Computed values

Q: What does SCAN give for PbMgSSe (space group #187) (remark: doubtful)?
A: The electron band mass is 0.70 mₑ.

Q: What does DFT-r2SCAN give for Al2GeO5 (space group Cmcm)?
A: The electron band mass is 0.46 mₑ.

Task: estimate the DFT-PBEsol result for Cd4TeS2Se (space group #8).
Answer: electron band mass 0.07 mₑ

Q: What does DFT-PBEsol give for scheelite-type LuVO4 (space group I41/a)?
A: The electron band mass is 2.07 mₑ.